a calculation of effective masses (r2SCAN on HSE06's structure, without spin-orbit coupling) gives orthorhombic Li2Zn3O4 in Pmm2, No. 25 a ⟨mh*⟩ (r²SCAN) of 2.12 m_0, a DOS effective mass of electrons mde of 0.32 m_0, a m*e along the lightest axis of 0.31 m_0, a largest principal value of the conduction-band effective mass tensor of 0.34 m_0, an energy separation to the next conduction band at the CBM of 3.61 eV and a hole density-of-states effective mass of 3.32 m_0. a calculation of effective masses (r2SCAN on HSE06's structure, without spin-orbit coupling) predicts that monoclinic YHfTaO6 in P21/c, No. 14 has a ⟨mh*⟩ (r²SCAN) of 5.24 m_0, a DOS effective mass of electrons mde of 9.07 m_0, a m*e along the lightest axis of 4.44 m_0, a largest principal value of the conduction-band effective mass tensor of 11.88 m_0, an energy separation to the next conduction band at the CBM of 0.18 eV and a hole density-of-states effective mass of 7.70 m_0. a calculation of effective masses (r2SCAN on HSE06's structure, without spin-orbit coupling) gives trigonal ordered MgGa1.5Al0.5N2 in P3m1, No. 156 a ⟨mh*⟩ (r²SCAN) of 0.61 m_0, a DOS effective mass of electrons mde of 1.00 m_0, a m*e along the lightest axis of 0.48 m_0, a largest principal value of the conduction-band effective mass tensor of 0.48 m_0, an energy separation to the next conduction band at the CBM of 0.94 eV and a hole density-of-states effective mass of 3.93 m_0. DFT (r2SCAN) predicts that TlCuO2 in Cmcm has a ⟨mh*⟩ (r²SCAN) of 1.32 m_0, a DOS effective mass of electrons mde of 7.55 m_0, a m*e along the lightest axis of 2.03 m_0, a largest principal value of the conduction-band effective mass tensor of 10.53 m_0, an energy separation to the next conduction band at the CBM of 0.34 eV and a hole density-of-states effective mass of 2.22 m_0.